## BaRhSiO<sub>6</sub> (P312)
DFT (r2SCAN) results
remark: without LO-TO splitting
highest Γ-point phonon frequency: 712 1/cm

## Na<sub>2</sub>CaCl<sub>4</sub> (C2/m)
DFT (r2SCAN) results
lowest optical-branch frequency at the BZ center (negative for an imaginary mode): 60.15 1/cm
average electronic part of the relative permittivity: 2.460
n<sub>∞</sub> (orientational average): 1.569

## LaYO<sub>3</sub> (P-6m2)
DFT (PBEsol) results
theoretical lowest direct bandgap: 2.079 eV

## Hf<sub>2</sub>ZrGa<sub>3</sub>Al<sub>6</sub> (Fmmm), biaxially strained by +1.6% in the (001) plane
DFT (r2SCAN) results
volume: 17.7 Å3/atom

## Ba4O3 (P-43m), +1.2% biaxial strain in the (111) plane
hybrid DFT (HSE06) results
lowest optical-branch frequency at the BZ center (negative for an imaginary mode): 78.59 1/cm

## HfZrS<sub>2</sub>Te<sub>2</sub> (P-3m1)
rVV10 results
volume: 26.8 Å3/atom

## Mg<sub>3</sub>NF<sub>3</sub> (Pm-3m)
DFT (LDA) results
formation enthalpy: -2.83 eV/atom

## V<sub>6</sub>Nb (R-3)
HSEsol results
remark: doubtful: it relaxed to a cell whose proportions differ from the given one's by over 8%
volume: 13.4 Å3/atom

## LuZr2NbO8 (I-4)
DFT (PBEsol) results
remark: doubtful
hole effective mass (harmonic mean over directions): 1.957 m_0

## Ca<sub>3</sub>SrTa<sub>2</sub>O<sub>9</sub> (P6<sub>3</sub>/m)
DFT (PBEsol) results
formation enthalpy: -3.10 eV/atom

## AlB2-type MgB<sub>2</sub>, +4.5% [1-100]/[11-20] shear strain
DFT (r2SCAN) results
lowest optical-branch frequency at the BZ center (negative for an imaginary mode): 323.5 1/cm

## Na<sub>2</sub>TiCrSe<sub>4</sub> (P2/m)
MACE-MPA-0 (machine-learned potential) results
polycrystalline shear modulus in the Voigt-Reuss-Hill approximation: 25.69 GPa
Young's modulus (Voigt–Reuss–Hill average): 64.63 GPa
ν (Hill average): 0.258
longitudinal wave velocity of the polycrystalline aggregate: 4.203 km/s
speed of sound (shear waves, polycrystal): 2.401 km/s
θ<sub>D</sub> from elastic constants: 285.6 K

## BeCdZnS<sub>3</sub> (Cm)
DFT (r2SCAN) results
mean bond length between the Be site and its 4 nearest neighbours: 2.149 angstrom

## Ta3NbMo3Pt (Pmmm)
DFT (LDA) results
density of electronic states g(E) within roughly 0.4 eV on either side of the Fermi level: 0.666 states/eV per atom

## PbCd<sub>3</sub>Te<sub>4</sub> (Cm)
hybrid DFT (HSE06) results
volume: 36.3 Å3/atom

## GaAl<sub>2</sub>P<sub>2</sub>As (I-4m2)
GFN1-xTB (tight binding) results
polycrystalline shear modulus in the Voigt-Reuss-Hill approximation: 34.75 GPa
Young's modulus (Voigt–Reuss–Hill average): 89.12 GPa
elastic stiffness coefficient c<sub>11</sub>: 122.0 GPa
elastic stiffness coefficient c<sub>12</sub>: 29.92 GPa
elastic stiffness coefficient c<sub>13</sub>: 52.77 GPa
elastic stiffness coefficient c<sub>33</sub>: 98.78 GPa